Computed values

When PtNiSi₂ [Pmc2₁, no. 26] ((100) in-plane biaxial strain of -3%) is calculated with SevenNet-l3i5 (machine-learned potential), the strain energy Es is 14.94 meV/atom and the average of the two in-plane principal stresses (tension taken as positive) is -5.806 GPa.

When Si₃Sb₄ [P6₃/m, no. 176] (-1.5% uniaxial deformation along [1-100]) is calculated with PET-OMAD-S (machine-learned potential), the strain energy Es is 0.446 meV/atom and the stress along the uniaxial loading direction (positive for tension) is -0.370 GPa.

We ran GFN1-xTB (tight binding) on ordered AlP₀.₅As₀.₅ [P3m1, no. 156] (+2% uniaxial deformation along [0001]) and found that its strain energy Es is 2.916 meV/atom and its stress along the uniaxial loading direction (positive for tension) is 2.161 GPa.

When MnP-type iron monophosphide ((001) in-plane biaxial strain of -1%) is calculated with PET-OMat-S (machine-learned potential), the strain energy Es is 2.820 meV/atom and the average of the two in-plane principal stresses (tension taken as positive) is -4.021 GPa.

We ran PBE+D3(BJ) on 2H-silver ((0001) in-plane biaxial strain of -1.5%) (remark: doubtful) and found that its strain energy Es is 5.649 meV/atom.

When 1T-HfSe2 [P-3m1] (+0.5% biaxial strain in the (0001) plane) is calculated with PBE+D3(BJ), the strain energy Es is 0.329 meV/atom and the average of the two in-plane principal stresses (tension taken as positive) is 0.695 GPa.

When HfVO₄ [Cmmm, no. 65] ((001) in-plane biaxial strain of -1.5%) is calculated with PBEsol (remark: doubtful), the strain energy Es is 5.582 meV/atom.

We ran optB88-vdW on Te₃MoO₁₂ [R-3, no. 148] ((0001) in-plane biaxial strain of +1%) and found that its strain energy Es is 1.181 meV/atom and its average of the two in-plane principal stresses (tension taken as positive) is 1.370 GPa.

We ran PBEsol on ordered HgSe₀.₅Te₀.₅ [P-4m2, no. 115] (+5.4% shear, axes [110] and [001]) and found that its strain energy Es is 5.428 meV/atom and its shear stress component is 1.003 GPa.

When ordered Ge₁.₅Si₁.₅N₄ [P-6, no. 174] (+3% uniaxial deformation along [0001]) is calculated with PET-OMat-S (machine-learned potential), the strain energy Es is 12.73 meV/atom and the stress along the uniaxial loading direction (positive for tension) is 11.50 GPa.

We ran PET-OMat-S+D3(BJ) (machine-learned potential) on YLaCl₆ [P-6, no. 174] ((0001) in-plane biaxial strain of +1%) and found that its strain energy Es is 0.547 meV/atom and its average of the two in-plane principal stresses (tension taken as positive) is 0.356 GPa.

We ran PBEsol on LuF3 [P-3m1] (+3% shear strain between [1-100] and [11-20]) and found that its strain energy Es is 2.315 meV/atom and its shear stress component is 1.791 GPa.

We ran PBEsol+D3(BJ) on InGaP2 [P3m1] (-1% uniaxial strain along [0001]) and found that its strain energy Es is 1.039 meV/atom and its stress along the uniaxial loading direction (positive for tension) is -1.474 GPa.

We ran PET-MAD-S 1.6 (machine-learned potential) on ordered Hg₀.₂₅Zn₀.₇₅S₀.₅Te₀.₅ [P3m1, no. 156] (-3% equibiaxial strain in (0001), other strain components zero) and found that its strain energy Es is 19.19 meV/atom and its average of the two in-plane principal stresses (tension taken as positive) is -4.265 GPa.

When GaAlN2 [R-3m] (+2% biaxial strain in the (0001) plane, other dimensions held) is calculated with LDA, the strain energy Es is 14.25 meV/atom and the average of the two in-plane principal stresses (tension taken as positive) is 13.24 GPa.

When ordered In₀.₂₅Ga₀.₇₅Te [P3m1, no. 156] (ε = +1.5% along [1-100], all other strain components zero) is calculated with PBE+D3(BJ), the strain energy Es is 1.274 meV/atom and the stress along the uniaxial loading direction (positive for tension) is 0.958 GPa.

When β-tridymite silica [P6₃/mmc, no. 194] (+0.75% shear, axes [0001] and [1-100]) is calculated with CHGNet 0.3.0 (machine-learned potential), the strain energy Es is 0.117 meV/atom and the shear stress component is 0.290 GPa.

We ran MACE-MPA-0+D3(BJ) (machine-learned potential) on ordered W₀.₇₅Mo₀.₂₅S₂ [Imm2, no. 44] (+2% uniaxial deformation along [100]) and found that its strain energy Es is 5.455 meV/atom and its stress along the uniaxial loading direction (positive for tension) is 4.756 GPa.

We ran PBEsol on YSc4N5 [C2/m] (-2% biaxial strain in the (001) plane) and found that its strain energy Es is 14.34 meV/atom and its average of the two in-plane principal stresses (tension taken as positive) is -9.804 GPa.

When ferroelectric lithium tantalate (+2% uniaxial deformation along [11-20]) is calculated with PBEsol, the strain energy Es is 2.410 meV/atom and the stress along the uniaxial loading direction (positive for tension) is 4.046 GPa.

When CrCoAs [P4/nmm, no. 129] ((001) in-plane biaxial strain of +1.5%) is calculated with PET-OMat-S (machine-learned potential), the strain energy Es is 1.857 meV/atom and the average of the two in-plane principal stresses (tension taken as positive) is 1.512 GPa.

We ran bond-order (force field) on zinc-blende gallium arsenide (ε = +1.6% along [110], all other strain components zero) and found that its strain energy Es is 2.383 meV/atom and its stress along the uniaxial loading direction (positive for tension) is 2.070 GPa.

When rutile (titanium dioxide) ((001) in-plane biaxial strain of -3%) is calculated with Buckingham (force field), the strain energy Es is 27.65 meV/atom and the average of the two in-plane principal stresses (tension taken as positive) is -15.24 GPa.

We ran PBE on MgSc₂C₂ [P-6m2, no. 187] ((0001) in-plane biaxial strain of -1%) and found that its strain energy Es is 2.590 meV/atom and its average of the two in-plane principal stresses (tension taken as positive) is -2.463 GPa.

When Hf₄CN₂ [Cmme, no. 67] ((001) in-plane biaxial strain of +0.8%) is calculated with SevenNet-0 (machine-learned potential), the strain energy Es is 1.664 meV/atom and the average of the two in-plane principal stresses (tension taken as positive) is 2.382 GPa.

We ran PBEsol on ordered NbAs₀.₂₅P₀.₇₅ [C2, no. 5] ((010) in-plane biaxial strain of +2.25%) and found that its strain energy Es is 18.10 meV/atom and its average of the two in-plane principal stresses (tension taken as positive) is 8.127 GPa.

When Bi₂Sb₄SeTe₈ [Cm, no. 8] ((100) in-plane biaxial strain of +1.5%) is calculated with r²SCAN+D3(BJ), the strain energy Es is 2.039 meV/atom and the average of the two in-plane principal stresses (tension taken as positive) is 0.648 GPa.

When ordered Mg₀.₅Zn₀.₅Se [P3m1, no. 156] (+0.75% uniaxial deformation along [0001]) is calculated with PBEsol, the strain energy Es is 0.295 meV/atom and the stress along the uniaxial loading direction (positive for tension) is 0.561 GPa.

We ran vdW-DF on barium calcium tungstate [I4/m, no. 87] ((110) in-plane biaxial strain of -3%) and found that its strain energy Es is 22.89 meV/atom and its average of the two in-plane principal stresses (tension taken as positive) is -8.039 GPa.

We ran MACE-MPA-0 (machine-learned potential) on AlCu [P-6m2, no. 187] (-1% uniaxial deformation along [1-100]) and found that its strain energy Es is 0.531 meV/atom and its stress along the uniaxial loading direction (positive for tension) is -1.269 GPa.

We ran RPBE+D3 on LuGaO3 [P3m1] (-2.4% biaxial strain in the (0001) plane) and found that its strain energy Es is 14.00 meV/atom and its average of the two in-plane principal stresses (tension taken as positive) is -7.319 GPa.

When Ba₂TiSnO₆ [P4/mmm, no. 123] (+2% equibiaxial strain in (001), other strain components zero) is calculated with MACE-MPA-0 (machine-learned potential), the strain energy Es is 10.90 meV/atom and the average of the two in-plane principal stresses (tension taken as positive) is 5.955 GPa.